Simulation summary

PdNa2C2 (P-3m1), biaxial ε_∥ = +2.4%, (0001) plane | DFT (LDA) | CBM effective mass 0.20 mₑ
B3 AlSb, +3% biaxial (110) strain at constant perpendicular cell length | DFT (PBE) | CBM effective mass 0.05 mₑ; vs lab value: unstrained AlSb (F-43m): electron mass 0.3 m_e (optical)
AlGaO3 (R3m) | TPSS | CBM effective mass 0.31 mₑ
Ga3Al3NAs5 (Pmm2), +1.6% biaxial strain in the (001) plane, other dimensions held | DFT (PBE) | CBM effective mass 0.05 mₑ
NaRbSe (F-43m) | SCAN | CBM effective mass 0.30 mₑ
Na4TeO5 (P-1) | DFT (PBE) | CBM effective mass 0.44 mₑ
InYO3 (R3c) | DFT (PBEsol) | CBM effective mass 0.38 mₑ
SnTi2Sr3O9 (P4/mmm), -1.6% [001] uniaxial strain | DFT (PBEsol) | CBM effective mass 0.61 mₑ
baddeleyite-type HfO2 | r2SCAN+rVV10 | CBM effective mass 1.37 mₑ
RuO4 (C2/c), biaxial ε_∥ = +0.75%, (100) plane | rev-vdW-DF2 | CBM effective mass 2.47 mₑ
HfSn3S8 (C2/m), +1% biaxial strain in the (100) plane | PBE+D3(BJ) | CBM effective mass 0.47 mₑ
beta-Ge3N4 (P6_3/m), biaxial ε_∥ = +1%, (0001) plane | DFT (PBE) | CBM effective mass 0.21 mₑ
SnLi2F6 (P-31m) | DFT (PBE) | CBM effective mass 0.82 mₑ
Al2InSc3N6 (P3m1) | DFT (PBE) | CBM effective mass 0.42 mₑ
Al4TeSeS2, free-standing 2D crystal | DFT (PBEsol) (remark: doubtful) | CBM effective mass 0.45 mₑ
Zn3Cd2Mg3O8 (P3m1), +1.5% [1-100] uniaxial strain | DFT (PBE) | CBM effective mass 0.19 mₑ